Computed values

HfO$_{2}$ in #29, Lu$_{Hf}$, charge 0, spin 1/2, about C1 symmetry, nucleus: O with 2 Hf at 2.03 to 2.14 Å and 1 Lu at 2.43 Å, 2.34 Å from the atom with the most spin by HSE06 (remark: a lower, rearranged state exists; the defect's images may have set the spin's place; the electron may be partly the host's own) => ¹⁷O A$_{iso}$ -43.6 MHz, ¹⁷O anisotropic hfi parameter (A∥ − a)/2 -67.6 MHz, oxygen-17 quadrupole coupling constant (QCC) -7.18 MHz, asymmetry parameter of the electric-field-gradient (EFG) tensor 0.41, atomic spin population (Voronoi partitioning) 0.422 electrons, local s-channel spin population (PAW-sphere projection) 0.008 electrons
alpha-Al2O3 in R-3c, Tc on Al's site, charge 0, spin 1, about C1 symmetry, nucleus: O with 3 Al at 1.84 to 2.01 Å and 1 Tc at 2.05 Å, 2.05 Å from the atom with the most spin by PBEsol on HSE06 geometries => ¹⁷O A$_{iso}$ -1.32 MHz, ¹⁷O anisotropic hfi parameter (A∥ − a)/2 -3.09 MHz, oxygen-17 quadrupole coupling constant (QCC) 2.45 MHz, atomic spin population (Voronoi partitioning) 0.040 electrons
monoclinic ZrO$_{2}$, H$_{i}$–La$_{Zr}$, charge -1, spin 1/2, about C1 symmetry, nucleus: O with 3 Zr at 2.13 to 2.21 Å and 1 La at 2.43 Å, 2.2 Å from the atom with the most spin by r2SCAN on HSE06 geometries (remark: this charge is never the stable one; in a test radical the isotropic part was over 25% off the all-electron value) => ¹⁷O A$_{iso}$ -4.70 MHz, ¹⁷O anisotropic hfi parameter (A∥ − a)/2 -3.77 MHz